DFT results

| formula | space group | case | method | remark | result |
|---|---|---|---|---|---|
| PtFeCo3Ni3 | P4mm | - | MACE-MPA-0 (machine-learned potential) | - | K0 201 GPa |
| VSiC2 | P63mc | - | DFT (PBE) | - | mean atomic volume 11.1 Å^3/atom |
| Ba4InNbO8 | C2/m | +3% biaxial strain in the (100) plane | DFT (PBE) | - | mean atomic volume 17.6 Å^3/atom |
| indium nitride | - | biaxial ε∥ = +1.6%, (0001) plane | DFT-LDA | - | strain energy per atom 5.757 meV atom⁻¹; direction-averaged in-plane stress σip (positive for tension) 4.079 GPa |
| hcp copper | - | - | DFT (PBEsol) | doubtful: it includes the strain energy of another functional's geometry | total energy with respect to the face-centered cubic phase 9.19 meV atom⁻¹ |
| NbWMo2Se8 | P-6m2 | -1.5% uniaxial deformation along [1-100] | r2SCAN+rVV10 | - | unit-cell parameter a 3.313 Å; cell length c 26.15 Å; density 7.282 g/cm3; mean distance to the closest neighbouring atom 2.537 Å; shortest Mo–neighbor distance in the first coordination shell 2.526 Å; maximum first-shell bond length around molybdenum 2.539 Å |
| Li2PtGa | F-43m | - | DFT (r2SCAN) | - | near-Fermi-level density of states (DOS, window half-width ≈ 0.2 eV) 0.324 states/eV per atom; Fermi velocity averaged over the Fermi surface 9.057 10⁵ m/s |
| InAlO3 | R3m | biaxial ε∥ = -1.5%, (10-10) plane | DFT (PBEsol) | - | strain energy per atom 4.709 meV atom⁻¹; direction-averaged in-plane stress σip (positive for tension) -4.619 GPa |